## Mo4W2Ta(010) in Cm, 6.3 Å thick film
PET-OMAD-S (machine-learned potential) results
surface energy: 3.74 J/m²

## NiCoIr6 in C2/m, neutral vacancy on the Ir sublattice (next to 2 Co, 8 Ir and 2 Ni), cell size N_atoms = 32
DFT (PBEsol) results
density of states within about 0.4 eV of the Fermi level: 1.246 states/eV per atom
spin polarisation near the Fermi level: -2.43 %
net spin moment of the cell: 7.671 μB
largest spin moment on one atom: 1.482 μB

## FeSb2(010) in Pnnm, 12.9 Å thick film
DFT (PBEsol) results
remark: doubtful
magnetic moment: 0.18 μB per atom

## CaSnO3 in P21/c, neutral Ca vacancy, 40-atom cell
DFT (PBEsol) results
mean outward shift of the defect site's first shell of neighbours: 0.153 Å
largest shift of a host atom: 0.276 Å

## AlIn3N3P in P3m1, Pb-for-In substitution (next to 4 N), substituted fraction x = 1/12
r2SCAN meta-GGA results
density of states within about 0.4 eV of the Fermi level: 0.131 states/eV per atom

## SnHfSc, (100) surface slab, thickness ≈ 8 Å, indexed as {110} in the underlying tetragonal cell
r2SCAN meta-GGA results
density of states within about 0.2 eV of the Fermi level: 0.944 states/eV per atom

## Al2MnCr(110) in P4mm, 10.2 Å thick film
r2SCAN+rVV10 results
surface energy: 2.28 J/m²

## Al3Cu2PtZr3(10-10) in P-62m, 11.4 Å thick film
DFT (PBEsol) results
work function: 3.43 eV

## AuI in C2/m, neutral vacancy on the Au sublattice (site 2 of 2), cell size N_atoms = 32
HSE06+D3(BJ) results
calculated widest gap near the Fermi level: 1.945 eV
calculated gap between filled and empty levels: 0.000 eV

## Ga2Ni8Sb, (001) surface slab, approximately 11 Å thick, indexed in the ordered unit cell, with Pt on the outermost Ni sites
HSE06 hybrid DFT results
work function: 4.79 eV

## GaPt4Sc5(110) in P4/mmm, 9.3 Å thick film
DFT (PBEsol) results
surface energy: 1.32 J/m²

## MgCaSb in I4/mmm
DFT (PBEsol) results
lowest optical phonon at the zone centre (negative if imaginary): 72.46 cm⁻¹

## Al6GaP3As4 in P-1, neutral Ga-on-As antisite defect (next to 4 Al and 2 Ga), cell size N_atoms = 28
r2SCAN meta-GGA results
density of states within about 0.4 eV of the Fermi level: 0.270 states/eV per atom

## IrMn2N(11-20) in P-6m2, 11.9 Å thick film
HSE06 hybrid DFT results
density of states within about 0.2 eV of the Fermi level: 0.288 states/eV per atom
spin polarisation near the Fermi level: 28.75 %
largest spin moment on one atom: 3.833 μB

## Sn2Ge5C in Pm, neutral native C interstitial, cell size N_atoms = 32
r2SCAN meta-GGA results
largest shift of a host atom: 0.618 Å

## CuAu4(100) in I4/m, 9.6 Å thick film
vdW-DF-cx results
remark: doubtful: it includes the strain energy of another functional's geometry
surface energy: 1.76 J/m²
expt.: Cu0.2Au0.8 (alloy): mean surface energy = 1.14 J/m² (1123 K)

## SnZn2SiN4 in Pmn21
HSE06 hybrid DFT results
onset of strong absorption (10 per μm): 4.259 eV
reflectance at 589 nm: 15.69 %
refractive index at 589 nm: 2.312
extinction coefficient at 589 nm: 0.000
refractive index at 193 nm: 2.752
extinction coefficient at 193 nm: 0.690

## Ir3Si in I4/mcm, Sn substituting for Ir (12-fold site), 1 in 24
DFT (PBEsol) results
density of states within about 0.4 eV of the Fermi level: 0.499 states/eV per atom

## PdRu4Si5 in P4/mmm
PET-OMat-S (machine-learned potential) results
elastic constant C44: 51.64 GPa
Poisson's ratio (Hill average): 0.348
longitudinal speed of sound in a polycrystal: 6.196 km/s
transverse speed of sound in a polycrystal: 2.989 km/s
elastic Debye temperature: 425.6 K

## CoTi4Zr in P4/mmm, Hf-for-Zr substitution, substituted fraction x = 1/4
HSE03 results
density of states within about 0.4 eV of the Fermi level: 0.863 states/eV per atom
spin polarisation near the Fermi level: 1.02 %
net spin moment of the cell: 1.632 μB
largest spin moment on one atom: 1.531 μB

## Ni3Pt4Mo2 in C2/m
r2SCAN meta-GGA results
volume: 13.7 Å³ per atom

## InBi2S4Cl(010) in C2/m, 9.7 Å thick film
r2SCAN meta-GGA results
surface energy: 0.48 J/m²

## TaP in I41md, Sc-for-Ta substitution, substituted fraction x = 1/18
N12 results
remark: doubtful
substitution energy: 0.43 eV

## SnSi10C in Pm, Al-for-Si substitution (site 10 of 10), substituted fraction x = 1/40
r2SCAN meta-GGA results
substitution energy: 0.85 eV

## Pd3Se4 in R-3m, neutral Se vacancy (site 1 of 2), 28-atom cell, Pd-rich
optB88-vdW results
remark: doubtful: it includes the strain energy of another functional's geometry
formation energy: 1.06 eV

## Nb4Ta3 in I4/mmm
HSE12s results
calculated band gap: 0.00 eV

## L12 GaFe3
HSE06 hybrid DFT results
density of states within about 0.4 eV of the Fermi level: 0.383 states/eV per atom
spin polarisation near the Fermi level: -43.15 %
largest spin moment on one atom: 2.828 μB
expt.: GaFe3 (Fm-3m): ordered moment = 2.18 μB (for Fe, 298 K, site D)

## TiF, nanosheet
r2SCAN meta-GGA results
lattice constant a: 2.952 Å
height between the outermost atoms: 4.587 Å

## ScHf4N4 in I4/m
r2SCAN+SOC results
density of states within about 0.4 eV of the Fermi level: 0.330 states/eV per atom

## Zn2PdBa(11-20) in R3m, 8.8 Å thick film
r2SCAN meta-GGA results
surface energy: 0.75 J/m²

## SrCo2Sb2 in I4/mmm, (100) surface, 8.6 Å film
DFT (PBEsol) results
calculated band gap: 0.00 eV

## cubic Laves phase Ir2U, Zr-for-U substitution, substituted fraction x = 1/8
HSE06 hybrid DFT results
remark: doubtful: it includes the strain energy of another functional's geometry
substitution energy: 0.14 eV